DFT results

Compound, Space group, Case, Functional, Remark, Result, experiment
NaAlSi, P4/nmm, "neutral H interstitial, under +0.75% of biaxial strain in the (001) plane, 24-atom cell, from the pure elements", PET-OMAD-S (machine-learned potential), -, energy of formation 0.4 eV, -
O3-type sodium cobalt oxide, -, -, PBE, -, unit-cell parameter a 2.928 Å; lattice parameter c 15.60 Å; ρ 4.900 g/cm^3; average nearest-neighbor distance 2.050 Å; separation of the closest pair of atoms 1.953 Å, "a = 2.88, c = 15.58 Å (rhombohedral, ABCABC oxygen packing, powder)"
(100)-oriented ordered AlSe0.5S0.5 surface, Pmn2_1, 5.6 Å slab, PBE, -, average nearest-neighbor distance 2.277 Å; slab thickness between the outermost nuclei 4.362 Å; separation of the closest pair of atoms 2.170 Å, -
WP2, Cmc21, "(010) surface, 16.7 Å film", PBE, -, electronic density of states near the Fermi level (within about 0.2 eV) 0.315 states/eV per atom, -
C15 HfW2, Fd-3m, "neutral oxygen interstitial defect (O_{i}), Hf-rich environment, 24 atoms per supercell", PBEsol, -, energy of formation -2.2 eV, -
TiSnGe4O12, C2, -, revTPSS, -, hole effective mass mh* harmonically averaged over directions 2.394 m_e; enthalpy of mixing ΔH_mix from the C2/c end members TiGe2O6 and SnGe2O6 -2.007 meV/atom, -
(010)-oriented CSi4 surface, C2/m, 7.0 Å slab, PBEsol, -, work function φ 4.6 eV, -
LaH2F, P6/mmm, "substitutional oxygen on the hydrogen site (OH), 12.5% O-doped", PBEsol, -, calculated largest energy gap near the Fermi level 2.642 eV; calculated HOMO-LUMO energy gap ΔEHL 0.000 eV, -
stishovite (silicon dioxide), -, "(001)-oriented surface, 12.1 Å slab", non-SCC DFTB (tight binding), -, γ_surf 2.3 J/m², "SiO2 (amorphous): mean surface energy = 0.26 J/m² (296 K, total surface energy (enthalpy), heat of solution)"
GaSe (gallium(II) selenide), -, "substitutional silicon on the gallium site (SiGa) in a sheet, in-plane εxx = εyy = +2%, 1/18 substitution", r2SCAN, doubtful, work function φ 3.7 eV, -
NbWTe4, P-6m2, "neutral vacant niobium site (VNb), simulation box of 24 atoms", LDA, -, electronic density of states near the Fermi level (within about 0.4 eV) 0.338 states/eV per atom, -
CsRbSCl6, F-43m, "substitutional gallium on the sulfur site (GaS), sublattice concentration 1/4", PET-OMat-S (machine-learned potential), -, substitutional energy -3.7 eV, -
(11-20)-oriented hcp titanium surface, -, 5.8 Å slab, spline MEAM (force field), -, γ_surf 1.7 J/m², Ti (P63/mmc): mean surface energy = 1.7 J/m²
ordered AlP0.5As0.5, Cm, "neutral vacant arsenic site (VAs) (site 3 of 3), 48-atom supercell, elemental reference states", revTPSS, doubtful: it includes the strain energy of another functional's geometry, energy of formation 3.9 eV, -
(010)-oriented ordered W0.8Mo0.2 surface, Fmmm, 6.7 Å slab, r2SCAN, -, electronic density of states near the Fermi level (within about 0.2 eV) 0.838 states/eV per atom, -
Nb2MoN3, P-6m2, "neutral vacant nitrogen site (VN) (next to 3 Mo and 3 Nb), simulation box of 24 atoms", LDA, doubtful, electronic density of states near the Fermi level (within about 0.4 eV) 0.333 states/eV per atom, -
(11-20)-oriented ordered Ga0.4Al0.6P0.2Sb0.8 surface, R3m, 6.4 Å slab, r2SCAN, -, calculated energy band gap 0.4 eV, -
(11-20)-oriented PbCdTe2 surface, R-3m, 11.2 Å slab, PBEsol, -, work function φ 4.5 eV, -
MgY, P-6m2, "neutral C interstitial, 24-atom cell", PBEsol, "doubtful: the cells may differ in a second way, such as a distortion that only some of them made, so their differences needn't come from the stated change", electronic density of states near the Fermi level (within about 0.4 eV) 1.051 states/eV per atom, -
GaInO3, R3c, -, PBE, -, enthalpy of formation -1.7 eV/atom, -
Sb2Se3 (antimony triselenide), -, ultrathin sheet, PBEsol, -, enthalpy of formation -0.2 eV/atom, -
Pd2GeSi, Pmma, -, PBE, -, unit-cell parameter a 4.899 Å; unit cell dimension b 4.900 Å; lattice parameter c 5.114 Å; ρ 8.484 g/cm^3; average nearest-neighbor distance 2.550 Å; separation of the closest pair of atoms 2.543 Å, -
IrCo, C2/m, "(001) surface, 17.3 Å film", PBEsol, -, work function φ 5.2 eV, -
CdS (cadmium sulphide), P6_3mc, "(10-10)-oriented surface, 7.3 Å slab", WC, -, conduction band minimum below the vacuum level 4.5 eV, "CdS (wurtzite, P63mc): electron affinity = 4.73 eV"